Computed values

crystal	space group	case	functional	electron work function [eV]
Nb1 Pd1 S6 Ta1	Cm	two-dimensional (2D) nanosheet, 2 layers	LDA	5.9
Mo2 Ta1 W1(110) surface	Fm-3m	4.5 Å film	optB88-vdW	4.7